crystal; space group; method; result
ScCoSi3; No. 65; r²SCAN; "Bader volume averaged over Sc sites 10.9 Å3; Bader volume averaged over Co sites 15.4 Å3; Bader volume averaged over Si sites 16.3 Å3"
La6In2O; Fm-3m; r²SCAN; "Bader volume averaged over La sites 28.3 Å3; Bader volume averaged over In sites 43.1 Å3; Bader volume averaged over O sites 12.2 Å3"
PdRhTe6; No. 148; r²SCAN+rVV10; "Bader volume averaged over Pd sites 18.4 Å3; Bader volume averaged over Rh sites 17.8 Å3; Bader volume averaged over Te sites 27.5 Å3"
C8H13NO5S; Cmc21; r²SCAN+rVV10; "Bader volume averaged over C sites 7.4 Å3; Bader volume averaged over H sites 5.9 Å3; Bader volume averaged over O sites 16.5 Å3; Bader volume averaged over N sites 12.0 Å3; Bader volume averaged over S sites 14.3 Å3"
VP2H8Br6; No. 87; r²SCAN+rVV10; "Bader volume averaged over V sites 9.4 Å3; Bader volume averaged over P sites 8.5 Å3; Bader volume averaged over H sites 8.1 Å3; Bader volume averaged over Br sites 34.2 Å3"
LaMg2Ga6; No. 71; r²SCAN; "Bader volume averaged over La sites 24.2 Å3; Bader volume averaged over Mg sites 6.4 Å3; Bader volume averaged over Ga sites 24.6 Å3"
LaAg(CO3)2; No. 15; r²SCAN; "Bader volume averaged over Ag sites 22.5 Å3; Bader volume averaged over La sites 18.4 Å3; Bader volume averaged over C sites 3.1 Å3; Bader volume averaged over O sites 15.0 Å3"
LaTmO3; Pnma; r²SCAN; "Bader volume averaged over La sites 18.7 Å3; Bader volume averaged over Tm sites 11.9 Å3; Bader volume averaged over O sites 14.3 Å3"
Fr3RhO3; No. 11; r²SCAN+rVV10; "Bader volume averaged over Fr sites 37.7 Å3; Bader volume averaged over Rh sites 21.4 Å3; Bader volume averaged over O sites 16.9 Å3"
KCoTaS3; No. 11; r²SCAN; "Bader volume averaged over K sites 20.4 Å3; Bader volume averaged over Co sites 11.5 Å3; Bader volume averaged over Ta sites 12.4 Å3; Bader volume averaged over S sites 25.7 Å3"
K3CuCl5; I422; r²SCAN+U+rVV10; "Bader volume averaged over K sites 21.0 Å3; Bader volume averaged over Cu sites 13.2 Å3; Bader volume averaged over Cl sites 33.2 Å3"
TaNb2Mn; I4/mmm; r²SCAN; "Bader volume averaged over Ta sites 17.1 Å3; Bader volume averaged over Nb sites 16.3 Å3; Bader volume averaged over Mn sites 14.8 Å3"
Mg14AgAl; No. 123; r²SCAN; "Bader volume averaged over Mg sites 16.6 Å3; Bader volume averaged over Ag sites 53.0 Å3; Bader volume averaged over Al sites 58.3 Å3"
Cu2AuF6; No. 15; r²SCAN+U; "Bader volume averaged over Cu sites 9.5 Å3; Bader volume averaged over Au sites 24.2 Å3; Bader volume averaged over F sites 14.6 Å3"
RbRe2O4F7; No. 13; r²SCAN+rVV10; "Bader volume averaged over Rb sites 23.8 Å3; Bader volume averaged over Re sites 8.9 Å3; Bader volume averaged over O sites 15.5 Å3; Bader volume averaged over F sites 13.8 Å3"
TiCrMn; No. 38; r²SCAN; "Bader volume averaged over Ti sites 10.9 Å3; Bader volume averaged over Cr sites 14.8 Å3; Bader volume averaged over Mn sites 15.3 Å3"